Within DFT-r2SCAN, orthorhombic CuEuNdS3 (#62) is found to have a largest spin moment within a sphere without the 4f moments of Nd of 6.80 μB and a best other order less best altermagnet of -1.3 meV per magnetic atom.